DFT results

* the gas-phase dissociative electron attachment e⁻ + Sn(nBu)Cl2 → Sn(nBu)Cl + Cl⁻: ωB97M-V//ωB97X-D3(BJ) (remark: not checked against measurements) thermodynamic energy threshold E_thr at 0 K -1.03 eV
* the gas-phase dissociative electron attachment e⁻ + SiI(NMe2) → SiI + NMe2⁻: ωB97M-V//ωB97X-D3(BJ) (remark: not checked against measurements) thermodynamic energy threshold E_thr at 0 K 3.49 eV
* gas-phase DEA reaction ZrCl₃ + e⁻ → ZrCl₂⁻ + Cl: CCSD(T)//ωB97X-D3(BJ) (remark: not checked against measurements) thermodynamic energy threshold E_thr at 0 K 3.70 eV
* gas-phase dissociative electron attachment e⁻ + SnF4(NMe3) → SnF3(NMe3)⁻ (as loosely held pieces) + F: B2GP-PLYP-D3(BJ)//ωB97X-D3(BJ) (remark: not checked against measurements) thermodynamic energy threshold E_thr at 0 K 1.58 eV
* gas-phase DEA reaction SO₂F + e⁻ → SO₂⁻ + F: PBE0-D3(BJ)//ωB97X-D3(BJ) (remark: not checked against measurements) thermodynamic energy threshold E_thr at 0 K 0.69 eV
* the gas-phase dissociative ionization e⁻ + CoCl2(C2H4) → CoCl(C2H4) + Cl⁺ + 2 e⁻: B2GP-PLYP-D3(BJ)//ωB97X-D3(BJ) (remark: not checked against measurements; spin-contaminated) thermodynamic energy threshold E_thr at 0 K 15.88 eV
* the gas-phase dissociative ionization e⁻ + MoCpCl(CO)3 → MoCpCl(CO)2⁺ + CO + 2 e⁻: r2SCAN-D4//ωB97X-D3(BJ) (remark: not checked against measurements) thermodynamic energy threshold E_thr at 0 K 8.55 eV
* dissociative ionization of gas-phase HfOF₂ by electron impact to give HfOF⁺ + F + 2e⁻: ωB97M-V//ωB97X-D3(BJ) (remark: not checked against measurements) thermodynamic energy threshold E_thr at 0 K 14.13 eV
* gas-phase DEA reaction AlHI + e⁻ → AlI⁻ + H: CCSD(T)//ωB97X-D3(BJ) (remark: not checked against measurements) thermodynamic energy threshold E_thr at 0 K 1.06 eV
* the gas-phase dissociative ionization e⁻ + Ir(hfac)(cod) → Ir(hfac) + cod⁺ + 2 e⁻, cod: 1,5-cyclooctadiene, hfac: hexafluoroacetylacetonato: PBE0-D3(BJ)//ωB97X-D3(BJ) (remark: not checked against measurements) thermodynamic energy threshold E_thr at 0 K 13.58 eV
* gas-phase dissociative electron attachment e⁻ + Ir(thd)(CO)2 → Ir(CO)2⁻ + thd, thd: 2,2,6,6-tetramethyl-3,5-heptanedionato: ωB97M-V//ωB97X-D3(BJ) (remark: not checked against measurements) thermodynamic energy threshold E_thr at 0 K 2.87 eV
* gas-phase dissociative ionization e⁻ + GaH3(NMe3) → GaH2(NMe3)⁺ + H + 2 e⁻: PBE0-D3(BJ)//ωB97X-D3(BJ) (remark: not checked against measurements) thermodynamic energy threshold E_thr at 0 K 8.75 eV